DFT results

When F-covered AlN(10-10) at a coverage of 4.3 F atoms/nm², starting from the clean surface (0.93 nm² cell) is calculated with r2SCAN+rVV10 (remark: a rebuilt layer, which a real surface needn't reach), the mean Bader charge per added fluorine atom bonded to 1 Al is -0.89 e and the mean bonded F-Al interatomic distance, added F attached to 1 Al is 1.655 Å.
We ran r2SCAN+rVV10 on α-quartz SiO2(10-10) with 7.6 vicinal silanols per nm², after adsorbing 3.1 HF per nm² (1.31 nm² cell) and found that its mean Bader charge per added fluorine atom bonded to 1 Si is -0.87 e and its mean bonded F-Si interatomic distance, added F attached to 1 Si is 1.583 Å.
When a reconstructed, initially bare β-Si3N4(0001) surface with 6.0 HF/nm² adsorbed (1.50 nm² cell) is calculated with r2SCAN+rVV10 (remark: a rebuilt layer, which a real surface needn't reach), the mean Bader charge per added hydrogen atom bonded to 1 N is 0.43 e and the mean bonded H-N interatomic distance, added H attached to 1 N is 1.013 Å.
When Br-adsorbed Ru(10-10) (θ = 1.1 Br/nm², initially adsorbate-free surface) (0.92 nm² cell) is calculated with r2SCAN+rVV10 (remark: r2SCAN+rVV10's magnetism here may be an artefact), the mean Bader charge per added bromine atom bonded to 2 Ru is -0.39 e and the mean bonded Br-Ru interatomic distance, added Br attached to 2 Ru is 2.528 Å.
We ran r2SCAN+rVV10 on H-covered GaN(10-10) at a coverage of 4.1 H atoms/nm², starting from the clean surface (0.99 nm² cell) and found that its mean Bader charge per added hydrogen atom bonded to 1 N is 0.37 e and its mean bonded H-N interatomic distance, added H attached to 1 N is 1.021 Å.
We ran r2SCAN+rVV10 on F-substituted hexagonal La2O3(0001), initially bare, with 5.8 O per nm² each swapped for 2 F (1.20 nm² cell) (remark: a rebuilt layer, which a real surface needn't reach; the slab may be too thin) and found that its mean Bader charge per added fluorine atom bonded to 3 La is -0.83 e and its mean bonded F-La interatomic distance, added F attached to 3 La is 2.535 Å.
We ran r2SCAN+rVV10 on tetragonal SrTiO3(001) with a TiO2 top layer, initially bare, after 7.4 HF per nm² are adsorbed (1.21 nm² cell) (remark: a rebuilt layer, which a real surface needn't reach) and found that its mean Bader atomic charge of added F coordinated to 2 Sr and 2 Ti is -0.81 e, its ⟨d_F–Sr⟩ for added F with 2 Sr and 2 Ti neighbors is 2.596 Å and its mean F–Ti interatomic distance for added F bonded to 2 Sr and 2 Ti is 2.127 Å.
When 1L-MoS2 after adsorption of 8.6 Cl/nm² (1.40 nm² cell) is calculated with r2SCAN+rVV10 (remark: a rebuilt layer, which a real surface needn't reach; its electronic state is in doubt), the average Bader effective charge of introduced Cl bonded to 1 Mo, at least one at a height exceeding 0.6 Å above that Cl is -0.43 e and the average bond distance r(Cl–Mo) for added Cl located more than 0.6 Å below the topmost of its 1 bonded Mo is 2.235 Å.
We ran r2SCAN+rVV10 on F-covered ZrN(100) at a coverage of 2.4 F atoms/nm², starting from the clean surface (0.84 nm² cell) and found that its mean Bader charge per added fluorine atom bonded to 1 Zr is -0.74 e and its mean bonded F-Zr interatomic distance, added F attached to 1 Zr is 1.944 Å.
When the reconstructed C54 TiSi2(001) slab with 3.8 I per nm² adsorbed (1.57 nm² cell) is calculated with r2SCAN+rVV10 (remark: a rebuilt layer, which a real surface needn't reach; r2SCAN+rVV10's magnetism here may be an artefact), the mean Bader charge per added iodine atom bonded to 1 Ti is -0.48 e and the mean bonded I-Ti interatomic distance, added I attached to 1 Ti is 2.634 Å.
We ran r2SCAN+rVV10 on the surface obtained from bare monoclinic WO3(001) by removing 2.8 O per nm² and filling the vacated sites with S (1.08 nm² cell) and found that its mean Bader charge per added sulfur atom bonded to 1 W is -0.51 e and its mean bonded S-W interatomic distance, added S attached to 1 W is 2.120 Å.
We ran r2SCAN+rVV10 on Ge(100)-(2×1), with one OH and one H on each dimer, and every OH on the same side of the row, after replacing 2.3 OH per nm² by F (1.28 nm² cell) and found that its mean Bader charge per added fluorine atom bonded to 1 Ge is -0.72 e and its mean bonded F-Ge interatomic distance, added F attached to 1 Ge is 1.754 Å.
We ran r2SCAN+rVV10 on diamond(100)-(2×1), with one H on each dimer atom, after replacing 1.0 H per nm² by Cl (1.01 nm² cell) and found that its mean Bader charge per added chlorine atom bonded to 1 C is -0.33 e and its mean bonded Cl-C interatomic distance, added Cl attached to 1 C is 1.821 Å.